Calculated properties

[PW91] ZnSnO₃ (zinc metastannate) [R32], neutral O-site vacancy (site 1 of 2), 40-atom supercell, elemental reference states (remark: doubtful: it includes the strain energy of another functional's geometry): formation energy = 2.91 eV
[GGA-PBEsol] KCaCO₃F [P6̄m2], neutral native Ca interstitial, 28-atom supercell, elemental reference states (remark: doubtful: it includes the strain energy of another functional's geometry): formation energy = 1.43 eV
[PBE0@PBE] GeSi₃O₈ [C2], neutral Si-site vacancy (site 2 of 2), 24-site supercell (remark: doubtful): calculated widest gap near the Fermi level = 3.180 eV
[GGA-PBE] ZrTiN₂ [R3̄m]: density of states within about 0.2 eV of the Fermi level = 0.388 states/eV per atom
[r2SCAN+rVV10] vulcanite CuTe [Pmmn], Bi substituting for Te, 25% Bi: density of states within about 0.4 eV of the Fermi level = 0.340 states/eV per atom
[LDA] CrBr₂ (chromium(II) bromide) [C2/m], 2D slab, number of layers: 4 (remark: not the ground state): magnetic moment = 1.33 μB/atom
[MACE-MPA-0 (machine-learned potential)] Mg2Zr3O8 [P63mc], neutral Mg-on-Zr antisite, 26-atom cell, from the pure elements: formation energy = 6.23 eV
[GGA-PBE] Zr₂CN [R3̄m]: density of states within about 0.4 eV of the Fermi level = 0.273 states/eV per atom